* an extra Mn atom in amorphous Al2O3, charge 0, mean over cells: PBEsol on r2SCAN geometries (remark: not checked against measurements; a learned potential made the glass; charge or spin leaves the guest in some cells; an electronic state is unsure; a lower path may be missing) energy barrier to migrate 10 Å from the most stable site 2.19 eV
* amorphous In-Ga-Zn-O (In:Ga:Zn = 3:1:1), In atom (neighbours O at 2.09, 2.09, 2.16 and 2.24 Å; H at 2.23 Å; nearest metal Ga at 2.83 Å; 2.1 Å from the defect) at an O vacancy with one H 3.0 Å away (charge 0; as H on metal; the missing O was bonded to 2 In, 1 Ga and 1 Zn; the metals nearest to the vacant site are In at 2.0 Å, In at 2.1 Å, In at 2.5 Å, Zn at 2.6 Å and Ga at 3.2 Å): HSE06 on r2SCAN geometries (remark: a learned potential made the glass; this form is never the stable one in HSE06) s-orbital spin population in the atom's PAW sphere 0.051 electrons, l = 1 projected spin population in the atom's PAW augmentation sphere 0.037 electrons, net spin of d character in the atom's projector augmented-wave sphere 0.010 electrons
* clean C54-TiSi2(001), C atom (bonded to O and Mo, and to 2 Si and Ti of the surface; one of 2 alike) of intact adsorbed Mo(CO)6, coverage 0.64 per nm²: r2SCAN ΔSCF on r2SCAN+rVV10 geometries (remark: its lab check passed, but had no case like this; the thin slab distorts; the surface is metastable, as it has a lower form; at best metastable, as a reacted form is lower) C 1s binding energy (referenced to the Fermi level, calibrated to one measured line) 284.16 eV
* bare Si(001)-(2×1) surface, biaxial strain −1.5%, neutral Te atom on Si's site, 2.29 nm² cell: HSE06-D3(BJ)//r2SCAN+rVV10 (remark: r2SCAN+rVV10 missed its lab check; includes a rearrangement of the surface; its electronic state is in doubt; may include the trapping of the dopant's carrier) ΔE_seg (L9 → L1, surface layer), <0 favourable -3.68 eV, E(layer 3, under a dimer row) − E(layer 9) -1.14 eV, fourth-layer segregation energy under a dimer row, referenced to the ninth layer, negative if favourable -1.24 eV
* scission of C2H5* into CH3* and CH2* on Al-terminated ZrAl3 (110) in the D0₂₃ (ZrAl3-type) structure: rev-vdW-DF2 (remark: not checked against measurements) energy of reaction with all species adsorbed separately -0.31 eV
* reaction Ru(C6H6)(chd)(g) + AlH3(N(CH3)3)(g) → RuAl(s) + C6H6(g) + 3/4 N(CH3)3(g) + 13/4 C2H4(g) + 1/4 HCN(g), chd: 1,3-cyclohexadiene: CCSD(T) with measured sublimation enthalpies and rev-vdW-DF2's formation energy of the solid ΔrH(298 K) -0.72 eV
* amorphous gallium-zinc oxide (1:5 Ga:Zn), Ga atom (with a share of the trapped electrons; neighbours O at 1.91, 1.98 and 1.99 Å; nearest metal Zn at 2.44 Å; 1.62 Å from the defect) at an O vacancy holding one H (charge -1; as H on metal; the missing O was bonded to 1 Ga and 3 Zn; nearest metals Ga at 1.6 Å, Zn at 1.8 Å, Zn at 2.1 Å, Zn at 2.7 Å and Ga at 3.2 Å): LAK ΔSCF on r2SCAN geometries (remark: not checked against measurements; a learned potential made the glass; metals trap two of the electrons, and in HSE06 such forms are almost never as stable as charge +1; without the cell's charged background, about 0.2 eV higher per unit of positive charge) Ga 2p XPS binding energy shift vs. the mean over Ga atoms in the defect-free film -0.37 eV
* (01-12) InF3 surface, ligand transfer F* + Al(C2H5)3 → C2H5* + AlF(C2H5)2, which hands C2H5 to a top In atom (originally bonded to 6 F), 1.17 nm² cell: r2SCAN+rVV10 length of the newly formed C-In bond in the product 2.16 Å
* otherwise H-covered Si(110), band of the Si-H stretch of SiH bonded to three Si (one mode per cell) at the reacting site after the step Cl* + H* → HCl(g) (at two top atoms that face each other across a trough (Ge-Cl and Ge-H)), 1.3 nm² cell: rev-vdW-DF2 (remark: the product may have lower forms) harmonic vibrational frequency 2070 cm^-1
* aqueous speciation reaction [WO2(C2HO4)(C2H2O4)(OH)(H2O)] + C2H2O4 = [WO2(C2HO4)2(C2H2O4)(H2O)] + H2O, ligand, in any protonation state: oxalate: LC-ωPBE-D3(BJ)/SMD//B3LYP-D4 with no outer waters (remark: not checked against measurements, and ωB97M-V/SMD's mean absolute error on binding constants is 9.3 log units) log K value for the reaction at 25 °C -3.6
* aq. reaction forming Si(OH)4 plus SnF4 from HF plus SnF3(OSi(OH)3), undissociated molecules at 1 mol/L in pure water, no explicit solvent: DLPNO-CCSD(T)/CBS//B3LYP-D4 plus ωB97M-V/SMD solvation (remark: checked against only a few measurements; the continuum hydrates HF too weakly) Gibbs free energy change for the reaction at 25 °C -9.1 kJ mol⁻¹
* InMe3 adsorbed on bare Ge(111), with adatoms and rest atoms (2×2), coverage 0.60 per nm², intact: rev-vdW-DF2//r2SCAN+rVV10 (remark: the same calculation in r2SCAN+rVV10 missed its lab check; at best metastable, as a reacted form is lower in r2SCAN+rVV10) E_ads (negative for stable adsorption) -0.76 eV
* amorphous In-Ga-Zn-O (In:Ga:Zn = 1:1:2), O atom (bonded to 1 Ga and 3 Zn; 2.39 Å from the defect) at an O vacancy with one H 2.1 Å away (charge -1; as H on metal; the missing O was bonded to 1 Ga and 3 Zn; the metals nearest to the vacant site are Ga at 1.5 Å, Zn at 1.7 Å, Zn at 1.8 Å, Zn at 2.0 Å and Zn at 3.3 Å): r²SCAN (remark: not checked against measurements; a learned potential made the glass; it may ionize in a larger cell; metals trap two of the electrons, and in HSE06 such forms are almost never as stable as charge +1; without the cell's charged background, about 0.2 eV higher per unit of positive charge; with the core hole its sign may differ) initial-state O 1s core-level binding energy shift relative to the O average in the defect-free film -0.01 eV, initial-state oxygen 1s core-electron binding energy minus that of the same atom without the defect 0.18 eV
* pristine Ru(10-10) after an uptake of 13.1 O atoms nm⁻², recoil ejection of RuO from the surface, kick along the outward normal to the group RuO as a whole with ligands that it shared with its neighbours, which has 8 Ru-Ru, 2 Ru-O and 2 O-Ru bonds to the surface and whose Ru lies 1.59 Å below the highest atom, 0.92 nm² cell at 0 K: r2SCAN molecular dynamics (remark: this method missed its lab check on differences between elements' cohesive energies; it probably has to squeeze past another atom; the threshold for a recoil of one of its atoms alone could be quite different) threshold recoil energy 10.5 eV, recoil threshold energy normalised by the frozen-atom removal energy 1.14
* H–I bond scission in HI* to give H* and I* on Si-terminated tetragonal WSi2(112) in the presence of 14.5 preadsorbed F per nm², 1.24 nm² cell: r2SCAN+rVV10//rev-vdW-DF2 (remark: the same calculation in rev-vdW-DF2 missed its lab check on clean surfaces' barriers; the layer has a lower arrangement that the search missed; the surface itself rearranges; counts from the reactant's rearranged layer; the top may be too high, as its layer is in a higher form than the reactant's; may include a further rebuilding of the surface) ETS relative to the gas-phase reactant 0.19 eV, ΔETS relative to the clean surface (gas-phase reference for both) 0.57 eV
* 3C-carborundum [F-43m, no. 216], copper-on-silicon substitution, 3C polytype, charge -2, spin 1/2, about C1 symmetry, nucleus: C with 3 Si at 1.80 to 1.83 Å and 1 Cu at 2.03 Å, 2.03 Å from the atom with the most spin: r2SCAN on HSE06 geometries (remark: in a test radical the isotropic part was over 25% off the all-electron value) isotropic ¹³C hyperfine coupling constant 22.0 MHz, axial component b of the carbon-13 hyperfine tensor (A∥ = a + 2b) 9.48 MHz